First-principles data

formula	space group	theory	calculated smallest direct gap [eV]
Li3CaF5	Cmcm	HSE06 hybrid DFT	9.44
wurtz-stannite Cu₂HgSiS₄	-	HSE06 hybrid DFT	1.64